Calculated properties

At the HSE06 hybrid DFT level, SnReF6 (R-3) shows a calculated energy band gap of 3.55 eV.

According to optPBE-vdW, Rb2Sc2Bi2Se (I4/mmm) has a DOS near E$_F$ (about ±0.2 eV) of 0.269 states/eV per atom.

According to HLE17, trigonal Ba$_3$MgTa$_2$O$_9$ (P$\bar{3}$m1) (at 6 GPa) (remark: doubtful) has a hole effective mass m$_h$* harmonically averaged over directions of 1.494 mₑ.

According to PET-OMat-S (machine-learned potential), orthorhombic ScTiCu (Cmmm) has a K$_0$ of 88 GPa.